tetragonal Ca₂RhNi₃Sb₄ in P4̄m2 by r2SCAN => unit-cell parameter a 4.447 Å, lattice parameter c 10.16 Å
CoSb₂O₃Br₂, atomically thin sheet by r2SCAN (remark: not the ground state) => unit-cell parameter a 5.206 Å, b-axis length 8.219 Å, distance between the outermost atomic planes 5.960 Å